According to r2SCAN+U, FeNF3 (space group P4/mmm) has a ρ of 3.46 g/cm^3 and a signed distance to the hull of all other phases (positive above) of 137 meV per atom.
At the DFT-r2SCAN level, LaB₂ (space group #191) shows a V/N of 13.8 Å3/atom.